DFT results

## ordered In$_{0.5}$Al$_{0.5}$SnO$_3$ [R3], +1% (0001) biaxial strain
PET-OMat-S+D3(BJ) (machine-learned potential) results
energy relative to the unstrained cell: 2.084 meV/atom
mean in-plane stress, positive in tension: 2.691 GPa